{"formula": "TaVMoO8", "sg": "Cm", "xc": "HSE06", "theoretical min. direct gap [eV]": 2.792}
{"formula": "SnC (tin monocarbide)", "sg": "P63mc", "case": "at a pressure of 12 GPa", "xc": "HSE06@PBE", "theoretical min. direct gap [eV]": 2.198}
{"formula": "KNaZn2F6", "sg": "Fm-3m", "case": "[001] axis strained uniaxially by +3%", "xc": "LAK", "theoretical min. direct gap [eV]": 4.098}
{"formula": "GeSb2S4", "sg": "R3m", "xc": "HSE06", "remark": "doubtful: the step to a band edge, which was taken from another method's bands, may not hold here", "theoretical min. direct gap [eV]": 0.224}
{"formula": "LiS (lithium persulfide)", "sg": "P-62m", "xc": "HSE06@PBE", "theoretical min. direct gap [eV]": 2.556}
{"formula": "Y8O8STe3", "sg": "P4/mmm", "case": "at a pressure of 8 GPa", "xc": "PBEsol", "theoretical min. direct gap [eV]": 1.665}
{"formula": "Li2FeO3", "sg": "Cmc21", "case": "under biaxial strain of -1% in the (100) plane", "xc": "PBEsol0", "remark": "doubtful: the step to a band edge, which was taken from another method's bands, may not hold here", "theoretical min. direct gap [eV]": 2.970}
{"formula": "tetragonal barium titanium oxide", "case": "under biaxial strain of -1% in the (001) plane", "xc": "GW (G₀W₀@LDA)", "theoretical min. direct gap [eV]": 3.982, "experiment": "unstrained BaTiO3 (tetragonal, P4mm): smallest direct gap = 3.13 eV (single crystal, 298 K, from k^2 extrapolation, optical absorption edge)"}
{"formula": "SrSb2O6 (strontium metaantimonate)", "sg": "P-31m", "case": "lattice parameters set to CaSb2O6 values", "xc": "HSE06@PBE", "theoretical min. direct gap [eV]": 5.121}
{"formula": "CdZn2S3", "sg": "P3m1", "case": "under biaxial strain of -2.4% in the (0001) plane", "xc": "GW (G₀W₀@PBEsol)", "theoretical min. direct gap [eV]": 2.146}
{"formula": "ordered Ge0.5Si0.5O2", "sg": "F-43m", "case": "lattice parameters set to SnSiO4 values", "xc": "PBE", "theoretical min. direct gap [eV]": 1.733}
{"formula": "SnZn4S5", "sg": "I-4m2", "xc": "B3LYP", "theoretical min. direct gap [eV]": 2.511}